Simulation summary

Task: estimate the r2SCAN meta-GGA result for LiCdH2 in P4/mmm.
Answer: density of states within about 0.2 eV of the Fermi energy 0.163 states/eV per atom and average Fermi velocity 9.167 10⁵ m/s

Task: estimate the GFN1-xTB (tight binding) result for rutile (TiO2) (+2.4% biaxial strain parallel to (001), zero out-of-plane strain).
Answer: strain-induced change in total energy 9.043 meV per atom and mean biaxial stress (tension positive) 6.014 GPa

In experiments on ZrO2 (phase not stated), the formation enthalpy is -260 kcal/mol.
Q: What does DFT-LDA give for ZrO2 in Pca21?
A: The formation energy from the elements is -4.0 eV per atom.

Q: What does PET-MAD-S 1.6 (machine-learned potential) give for GaScYN3 in P3m1?
A: The mean atomic volume is 12 Å3/atom.